DFT results

HSE06 predicts that orthorhombic BaAl₂ON₂ (Pca2₁) has a calculated E_gap of 2.57 eV.
r2SCANh predicts that monoclinic Ca₄ZrN₄ (C2/c) has a calculated E_gap of 2.43 eV.
r2SCAN predicts that NiHf31O64 (Cm) has an E_f of -3.65 eV/atom.
HSE06 with spin-orbit coupling where it matters, at 300 K predicts that tetragonal ordered Ga₀.₅Al₀.₅P (P-4m2) has a hole density-of-states effective mass (HSE06) of 0.96 m0.
an optimally tuned hybrid with spin-orbit coupling predicts that monoclinic Sr₈Ag₇Cu(AsO₄)₈ (C2) has a calculated E_gap of 3.86 eV.
r2SCAN+rVV10 predicts that the (010) surface plane of orthorhombic Hg₂CdTeSe₂ (Cmc2₁) has a surface energy per unit area of 0.28 J/m2.
HSE06+D3 gives Ba2Ca2Cu2Ga2O6SeS (Pmma) an atomic volume of 14.3 Å³/atom.
r2SCAN predicts that RbHfZr2TaN5 (P3m1) has a net magnetization of 0.00 μ_B/atom.